Calculated properties

When the band of the O-H stretch of hydrogen-bonded OH bonded to Si (the higher in wavenumber of 2 such; one mode per cell) at the reacting site after the step O-SiH3* + H2O → O-SiH2(OH)* + H2 (earlier: SiH3(NiPr2) binds at O-H and loses NiPr2 as HNiPr2) on α-cristobalite SiO$_2$(101) slab bearing 4.9 single silanols (≡Si-OH) per square nanometer of surface (1.6 nm² surface cell) is calculated with PBEsol (remark: not checked against measurements; the product may have lower forms), the surface-normal component of the infrared intensity per cell is 98 km/mol.